Computed values

Formula & Case & Method & Remark & Result \\
\hline
freestanding (111)-oriented ZrO2 thin film 5 cation layers thick, cut from the ferroelectric orthorhombic Pca2_1 phase & polar axis [001], F-substituted surfaces, 1 O per 46 Å² on each face exchanged for 2 F apiece & r2SCAN+rVV10 & not checked against measurements; it may have no barrier to the lower form; only metastable & mean bond length of O bound to 3 cations (at the polarization's negative face) 2.15 Å; mean Bader charge of O bound to 3 cations (at the polarization's negative face) -1.32 e; mean bond length of O bound to 4 cations (at the polarization's negative face) 2.22 Å; mean Bader charge of O bound to 4 cations (at the polarization's negative face) -1.35 e \\
free-standing (101) slab of tetragonal (P42/nmc) HfO2 with 8 cation layers & indices based on a 3.6 × 3.6 × 5.2 Å unit cell, F substituted for 4 O per 45 Å² on each face, 2 F per O removed & r2SCAN+rVV10 & not checked against measurements; it may have no barrier to the lower form; only metastable & mean bond length of O bound to 3 cations (at the face with the lower vacuum level) 2.10 Å; mean Bader charge of O bound to 3 cations (at the face with the lower vacuum level) -1.28 e; mean bond length of O bound to 4 cations (at the face with the lower vacuum level) 2.22 Å; mean Bader charge of O bound to 4 cations (at the face with the lower vacuum level) -1.33 e \\